r²SCAN+rVV10 shifted to the HSE06 gap predicts that Cu2TcCl6 (R-3, No. 148) has a refractive index in the long-wavelength limit of 2.48, an ε_inf of 6.14, a refractive index at 589 nm of 4.00, a long-wavelength refractive-index anisotropy of 0.375, a double refraction for 589 nm light of 1.719 and an energy at which direct absorption first reaches 1 per micrometre of 1.93 eV.

DFT-r2SCAN gives Hf2CoRhBi2 (Pm, No. 6) a computed direct band gap with SOC of 0.86 eV.

DFT-r2SCAN predicts that La2Ag2In (P4/mbm) has a mean La Bader volume of 24.4 Å3, a mean Ag Bader volume of 26.9 Å3 and a mean In Bader volume of 33.7 Å3.

r²SCAN+rVV10 shifted to the HSE06 gap predicts that C13H13BrN2O3 (P-1, No. 2) has a refractive index in the long-wavelength limit of 1.74, an ε_inf of 3.02, a refractive index at 589 nm of 1.77, a long-wavelength refractive-index anisotropy of 0.201, a double refraction for 589 nm light of 0.221 and an Abbe's number of 29.